Calculated properties

## intermetallic Mg5Zn (P-62m)
r²SCAN results
formation energy per atom: 0.00 eV per atom

## hafnium ruthenium boride HfRu2B2 (I4/mmm)
WC results
average DOS within approximately ±0.2 eV of the Fermi level: 0.605 states/eV per atom

## ZrSH2 (R3m)
TASK results
theoretical min. direct gap: 0.923 eV

## barium gold indium germanide BaAuInGe2 (I-4m2)
HSE06 results
remark: doubtful: it includes the strain energy of another functional's geometry
formation energy per atom: -0.42 eV per atom

## BaSrCu2Si2 (P-3m1), on the lattice of BaCaCu2Si2
r2SCAN+SOC results
average DOS within approximately ±0.2 eV of the Fermi level: 0.676 states/eV per atom

## cadmoselite (CdSe), -0.75% strain applied along the [11-20] axis
r²SCAN results
elastic strain energy: 0.214 meV per atom
stress along the uniaxial loading direction (positive for tension): -0.318 GPa

## fergusonite TaLuO4 (C2/c)
optPBE-vdW results
theoretical bandgap energy: 4.03 eV

## ordered In0.8Al0.2As (I-4m2)
r²SCAN results
formation energy per atom: -0.43 eV per atom